SiH3Cl adsorbed on Ru/Si-terminated CsCl-type RuSi(110) precovered with 13.4 O per nm², 0.97 nm² of surface per periodic cell by RPBE//rev-vdW-DF2 (remark: the same calculation in rev-vdW-DF2 missed its lab check on clean surfaces; the surface itself rearranges; the layer rearranges into a lower form than its reference; it may split as it lands; an adsorbed state may be short-lived; the layer has a lower arrangement that the search missed; may include a further rebuilding of the surface; it binds differently on the clean surface) → change in adsorption energy from the clean surface (positive if weaker) 1.09 eV
polar orthorhombic hafnium(IV) oxide (space group Pca21, No. 29), defect pair of a Sc-for-Hf substitution and an O vacancy, charge +2, spin 1/2, on the O site with 3 Hf at a mean 2.10 Å, about C1 symmetry, nucleus: Sc with 6 O at 2.05 to 2.26 Å, part of the defect, 2.26 Å from the atom with the most spin by HSE06 (remark: the electron may be partly the host's own) → net spin on the atom (in its Voronoi cell) -0.008 electrons, net s spin on the atom (in its PAW sphere) -0.001 electrons, net p spin on the atom (in its PAW sphere) -0.001 electrons, net d spin on the atom (in its PAW sphere) -0.008 electrons
one HCl molecule on free-standing graphene with a six-atom pore (one ring), physically adsorbed by r2SCAN+rVV10 (remark: the molecule can also react with the sheet) → distance of its centre of mass from the sheet's mid-plane 2.26 Å, lateral distance of its centre of mass from the defect's centre 0.01 Å, angle between the line from the molecule's Cl to its H and the normal that points away from the sheet 165 degrees, Bader charge of the molecule -0.01 e, shortest distance from the molecule's H to the sheet's C 2.80 Å, shortest distance from the molecule's Cl to the sheet's C 3.72 Å
the reaction Rh(CH2CHCH2)(CO)2* → Rh(CH2CHCH)(CO)2* + H* on Rh(111) precovered with 7.9 CO per nm², 1.01 nm² cell by harmonic transition-state theory on rev-vdW-DF2 (remark: this method missed its lab check on clean surfaces' barriers; the barrier may be too high, as the path starts above the reactants' lowest state; the layer rearranges into a higher form than its reference, and a lower one may exist; may be too fast, as any rise to the separated fragments isn't counted) → log10 of the forward rate constant in s⁻¹ (200 °C) 3.0, log10 of the forward rate constant in s⁻¹ (300 °C) 4.8, log10 of the forward rate constant in s⁻¹ (400 °C) 6.1, log10 of the reaction probability per collision from the gas (300 °C, if the layer doesn't block it) 0.0